Crystal; Space group; System; Theory; Remark; Result
HfZrO4; P-1; Ce on Zr's site, an ordered alloy; HSE; "less sure for a partly filled d or f shell; the host's gap may be too narrow; not checked against measurements"; "transition level ε(0/-) measured from the VBM 3.58 eV; transition level ε(0/-) measured down from the CBM 1.87 eV"
3R-MoS2; -; substitutional strontium on the molybdenum site (SrMo); DD-RSH-CAM; -; "transition level ε(0/-) measured from the VBM 0.07 eV; transition level ε(0/-) measured down from the CBM 1.25 eV; transition level ε(-/2-) measured from the VBM 0.65 eV; transition level ε(-/2-) measured down from the CBM 0.67 eV"
α-Al2O3; R-3c; substitutional technetium on the aluminum site (TcAl), total spin moment of 2 μB in the +2 charge state and 3 μB in the +1 charge state; DD-r2SCAN; -; "transition level ε(2+/+) measured from the VBM 1.64 eV; transition level ε(2+/+) measured down from the CBM 8.51 eV"
m-HfO2; -; carbon-scandium pair (CO–ScHf), most favourable atomic arrangement for each defect charge; DD-r2SCAN; "the spin is unsure; its two charges lie on unlike sites or axes; not checked against measurements"; "transition level ε(2+/+) measured from the VBM 3.41 eV; linear pressure coefficient of ε(+2/+1) − E_VBM 20 meV/GPa; pressure coefficient of the (+2/+1) transition level relative to the conduction band, as depth below the CBM -12 meV/GPa"
W-site Al paired with a neighbouring Se vacancy in free-standing ML 2H-WSe2; -; -; dielectric-dependent range-separated hybrid r2SCAN; such values missed their lab check; "transition level ε(+/0) measured from the VBM 0.42 eV; transition level ε(+/0) measured down from the CBM 2.16 eV; (+1/0) charge transition level relative to the vacuum level -5.35 eV; transition level ε(0/-) measured from the VBM 1.36 eV; transition level ε(0/-) measured down from the CBM 1.21 eV; (0/-1) charge transition level relative to the vacuum level -4.40 eV"
monoclinic ZrO2; P21/c; substitutional carbon on the oxygen site (CO), O site surrounded by 3 Zr atoms averaging 2.09 Å away, m_tot(q = +3) = 1 μB, m_tot(q = +2) = 2 μB; HISS; "it has rearranged away from the named sites; one charge is never the lowest (negative U); the spin is unsure; this method missed its lab check"; "transition level ε(3+/2+) measured from the VBM 3.56 eV; transition level ε(3+/2+) measured down from the CBM 2.58 eV"
diamond cubic Si; Fd-3m; Zn on Si's site next to interstitial Co, in its lowest form at each charge; r²SCAN; "the spin is unsure; one charge would lose its carrier to a band"; "transition level ε(+/0) measured from the VBM -0.04 eV; linear pressure coefficient of ε(+1/0) − E_VBM -3 meV/GPa; pressure coefficient of the (+1/0) transition level relative to the conduction band, as depth below the CBM -14 meV/GPa"